B3LYP-D4/C-PCM predicts that the aqueous cleavage of the Si-O bond of Si(OSiH3)3-OH (a cluster model of SiO2) by water (helped by HF) (3 further explicit waters, etchant at 1 mol/L, associative path) (remark: this method missed its lab check) has a Gibbs free energy at 25 °C of the upper point relative to the lower point (points taken from the ωB97M-V barrier) of 91.4 kJ/mol.
B3LYP-D4/C-PCM predicts that the aqueous cleavage of the Si-Ge bond of SiH-Ge at a corner of a ten-atom cage cut from silicon and capped with H, as on a (111) face, with Si elsewhere (a cluster model of SiGe) by HF2⁻ (3 additional explicit water molecules, 1 M etchant, associative mechanism) (remark: this method missed its lab check; rough, as its top isn't a saddle; ωB97M-V's barriers for Ge and SiGe are far above those from measured etch rates) has a Gibbs free energy at 25 °C of the upper point relative to the lower point (points taken from the ωB97M-V barrier) of 112.7 kJ/mol.
B3LYP-D4/C-PCM gives Ti–O bond cleavage by HCl in the titanium silicate cluster model TiF3-OSi(OH)3 in aqueous solution (reactants plus 3 explicit H2O, preformed etchant complex conc. 1 M, incoming group attaches to the metal first) (remark: this method missed its lab check; rough, as its top isn't a saddle; the metal has fewer neighbors than in many solids, so may react far more easily than its film; the metal may hold too few waters; ωB97M-V's barriers on metals are below measured ones; forms with a further bridge, which can be much lower, were left out) a Gibbs free energy at 25 °C of the upper point relative to the lower point (points taken from the ωB97M-V barrier) of 35.5 kJ/mol.
B3LYP-D4/C-PCM gives water-induced In–N bond scission in aqueous In(NH2)2(NH3)-NHIn(NH2)2(NH3) (a molecular model of InN) (+3 explicit H2O, pure H2O, hydrolysis) (remark: this method missed its lab check; the metal has fewer neighbors than in many solids, so may react far more easily than its film; the metal may hold too few waters; ωB97M-V's barriers on metals are below measured ones; forms with a further bridge, which can be much lower, were left out) a Gibbs free energy at 25 °C of the upper point relative to the lower point (points taken from the ωB97M-V barrier) of 43.9 kJ/mol.
B3LYP-D4/C-PCM predicts that the combined attack of HF and H3O⁺ on an Y(OH)2(H2O)-OY(OH)2(H2O) cluster representing Y2O3 with Y–O bond rupture in aqueous medium (reactants plus 3 explicit H2O, preformed etchant complex conc. 1 M, incoming group attaches to the metal first) (remark: this method missed its lab check; the metal has fewer neighbors than in many solids, so may react far more easily than its film; the metal may hold too few waters; ωB97M-V's barriers on metals are below measured ones; forms with a further bridge, which can be much lower, were left out) has a Gibbs free energy at 25 °C of the upper point relative to the lower point (points taken from the ωB97M-V barrier) of 46.9 kJ/mol.
B3LYP-D4/C-PCM predicts that low-k OSG Si-O scission by F⁻(aq) with NH4⁺(aq) (cluster model Si(OSiH3)(CH3)2-OSiH3) (3 extra explicit H2O, [preassociated etchant] = 1 M, associative mechanism) (remark: this method missed its lab check) has a Gibbs free energy at 25 °C of the upper point relative to the lower point (points taken from the ωB97M-V barrier) of 91.9 kJ/mol.
B3LYP-D4/C-PCM gives the cleavage of the In–N bond by aqueous HF2⁻ in the InCl2(H2O)-NHIn(OH)2(H2O) cluster model of InN (3 additional explicit water molecules, 1 M etchant, pathway in which the metal first binds the incoming group) (remark: this method missed its lab check; the metal has fewer neighbors than in many solids, so may react far more easily than its film; the metal may hold too few waters; ωB97M-V's barriers on metals are below measured ones; forms with a further bridge, which can be much lower, were left out) a Gibbs free energy at 25 °C of the upper point relative to the lower point (points taken from the ωB97M-V barrier) of 68.5 kJ/mol.
B3LYP-D4/C-PCM gives the cleavage of the Si–Ge bond by aqueous NH2O⁻ in the Si(GeH3)2(OH)-GeH3 cluster model of SiGe (3 additional explicit water molecules, 1 M etchant, associative mechanism) (remark: this method missed its lab check; ωB97M-V's barriers for Ge and SiGe are far above those from measured etch rates) a Gibbs free energy at 25 °C of the upper point relative to the lower point (points taken from the ωB97M-V barrier) of 54.1 kJ/mol.